Simulation summary

## Ba₄Ga₃Si (Pmm2)
r2SCAN results
average Bader charge of Ba: 1.12 e
average Bader charge of Ga: -1.02 e
average Bader charge of Si: -1.42 e

## La₃Rh₂PtIn₃ (P6̄2m)
r2SCAN results
average Bader charge of La: 1.41 e
average Bader charge of Rh: -1.39 e
average Bader charge of Pt: -1.54 e
average Bader charge of In: 0.02 e

## Sr₂GaIrO₆ (P2₁/c)
r2SCAN results
average Bader charge of Sr: 1.63 e
average Bader charge of Ga: 2.06 e
average Bader charge of Ir: 2.02 e
average Bader charge of O: -1.22 e

## Cs₂CdCl₃F (Immm)
r2SCAN+rVV10 results
average Bader charge of Cs: 0.86 e
average Bader charge of Cd: 1.32 e
average Bader charge of Cl: -0.75 e
average Bader charge of F: -0.80 e

## MgVRh (I4/mmm)
r2SCAN results
average Bader charge of Mg: 1.21 e
average Bader charge of V: 0.71 e
average Bader charge of Rh: -1.93 e

## Ca₂PaF₁₁ (Ibam)
r2SCAN results
average Bader charge of Ca: 1.72 e
average Bader charge of Pa: 3.36 e
average Bader charge of F: -0.62 e

## Ti₃GaC (Cmmm)
r2SCAN results
average Bader charge of Ti: 1.24 e
average Bader charge of Ga: -1.45 e
average Bader charge of C: -2.27 e

## ThGeTe (I4/mmm)
r2SCAN+rVV10 results
average Bader charge of Th: 1.84 e
average Bader charge of Ge: -0.79 e
average Bader charge of Te: -1.05 e